4H-SiC (space group P63mc), Na on Si's site, 4H polytype, quasi-cubic (k) Si site, charge -3, no free-carrier scattering, 1e20 defects/cm³, averaged over directions by HSE06 (partly with r2SCAN force constants) + T-matrix and Boltzmann transport (remark: the same calculation in r2SCAN missed its lab check on dopants that give free carriers; the defect's scattering is probably a little low; from a small supercell, whose images affect the defect strongly) => lattice thermal conductivity reduction at 300 K 50 %, thermal resistivity increment ΔW (300 K) 2.1 m K/kW
clean (111) surface of copper, Br atom (bonded to Hf, and to Cu of the surface; one of 2 alike) of intact adsorbed HfBr4, coverage 1.14 per nm² by PBEsol ΔSCF on r2SCAN+rVV10 geometries (remark: not checked against measurements) => ΔE_B(Br 3d5/2) relative to Hf-bonded Br in HfBr4 gas with the surface's pre-adsorption work function added -2.26 eV
amorphous In-Ga-Zn oxide (In:Ga:Zn = 4:2:3), Zn atom (bonded to 4 O; 3.99 Å from the defect) at an O vacancy holding one H (charge -1; as H on metal; the missing O was bonded to 2 In and 2 Ga; nearest metals In at 1.5 Å, Zn at 1.7 Å, In at 2.3 Å, Ga at 2.8 Å and Ga at 3.7 Å) by DFT-r2SCAN (remark: not checked against measurements; a learned potential made the glass; metals trap two of the electrons, and in HSE06 such forms are almost never as stable as charge +1; without the cell's charged background, about 0.2 eV higher per unit of positive charge; with the core hole its sign may differ) => Zn 1s BE shift (initial state only) vs. mean Zn BE of the defect-free film -0.54 eV, change in the atom's initial-state Zn 1s binding energy on introducing the defect -0.01 eV
gas-phase reaction InMe3 + NH3 → InMe2(NH2) + CH4 by CCSD(T)//PBE0-D3(BJ) (remark: not checked against measurements; the barrier from the reactants' complex may be much higher) => enthalpy of activation at 298 K (one step, relative to separated reactants) 71.4 kJ/mol
gaseous Si(NH2)(NMe2), name: amido(dimethylamido)silicon by binary-encounter-Bethe (BEB) theory on Hartree-Fock orbitals with an ωB97M-V threshold (remark: not checked against measurements) => Maxwell-averaged electron ionisation rate coefficient ⟨σv⟩ at T_e = 2 eV 6.1e-16 m³/s, Maxwell-averaged electron ionisation rate coefficient ⟨σv⟩ at T_e = 3 eV 3.9e-15 m³/s, Maxwell-averaged electron ionisation rate coefficient ⟨σv⟩ at T_e = 5 eV 2.1e-14 m³/s, Maxwell-averaged electron ionisation rate coefficient ⟨σv⟩ at T_e = 10 eV 1e-13 m³/s
neutral B atom interacting with a neutral Ti atom in vacuum, lowest electronic state found by scalar-relativistic r2SCAN => ΔE from the lowest to the next-lowest electronic configuration found at R = 0.9 Å 0.14 eV, ΔE from the lowest to the next-lowest electronic configuration found at R = 1 Å 0.34 eV, ΔE from the lowest to the next-lowest electronic configuration found at R = 1.5 Å 0.63 eV, ΔE from the lowest to the next-lowest electronic configuration found at R = 1.6 Å 0.24 eV
O at the coincidence interface of Cu(111) with Ti-terminated TiN(111), one solute atom per 0.66 nm², matched at 4:3 surface cells, rotated by 30°, TiN strained by -2.4% and -2.4% by DFT-r2SCAN (remark: not checked against measurements; an idealized interface, with no sites tried inside the TiN; the conductor would break within itself first) => E_seg^FS, interstitial solute from bulk Cu to the Cu fracture surface (negative = bound) -1.87 eV
amorphous SiO2 with 2.1 OSiMe3/nm² and 2.1 OH/nm², band of the rock of CH3 bonded to Si (mixed with the antisymmetric Si-C stretch of CH3 bonded to Si; motion of the slab's own bonds; the 3rd highest in wavenumber of 3 such; 10 modes per cell), 1.5 nm² cell by rev-vdW-DF2 (remark: such values missed their lab check in r2SCAN+rVV10; one small patch, and a learned potential made the glass; less sure, as it couples to atoms that were held) => intensity-weighted harmonic frequency ΣI_iω_i/ΣI_i 676 cm⁻¹
CH adsorbed on Si-terminated CoSi2(111) precovered with 8.1 O per nm², 1.12 nm² cell by rev-vdW-DF2 (remark: this method missed its lab check on clean surfaces; the surface itself rearranges; the layer rearranges into a lower form than its reference; an adsorbed state may be short-lived; the layer has a lower arrangement that the search missed; the search may have missed a lower arrangement of the layer; may include a further rebuilding of the surface) => formation energy relative to CH4(g) and H2(g) 1.33 eV, weakening of adsorption relative to the clean surface (positive if weaker) -0.56 eV
GaN (P63mc) with S on 2.78% of the N sites (1.2×10²¹ cm⁻³), periodic array of neutral dopants, at the undoped r2SCAN lattice, no spin-orbit coupling by DFT-r2SCAN (remark: not checked against measurements) => E_F − E_C (undoped host with the same number of electrons in jellium) 1.343 eV
clean α-Al2O3(0001), N atom (in C4H12NSi; bonded to 2 C and Si, and to Al of the surface) of the adsorbed product of the step SiMe2(NMe2)2 → SiMe2(NMe2)* + NMe2*, coverage 0.73 per nm² by r2SCAN ΔSCF on r2SCAN+rVV10 geometries (remark: not checked against measurements; the product may have lower forms) => ΔE_b(N 1s) vs. N bound to 2 C and one Si in gaseous (CH3)2Si[N(CH3)2]2 0.95 eV, N 1s core-electron binding-energy shift excluding final-state effects, relative to N coordinated by 2 C and Si in gas-phase SiMe₂(NMe₂)₂ 1.97 eV, final-state term of the N 1s CLS vs N bonded to 2 C and Si in SiMe2(NMe2)2(g) -1.02 eV
erbium-doped Hf0.5Zr0.5O2 in the polar Pca2_1 phase, Er on 6.25% of cation sites with compensating V_O on 1.56% of O sites, stress-free, one quasi-random Hf15Zr15Er2O63 cell, uniform polarization reversal with oxygen crossing the cation planes, through Pbcm by DFT-r2SCAN (remark: the same calculation in r2SCAN+rVV10 missed its lab check; real films switch at far lower fields) => intrinsic E_c from the steepest slope of the path (forward) 18.0 MV/cm, backward-switching intrinsic E_c, from the steepest gradient of the energy–polarization path 16.9 MV/cm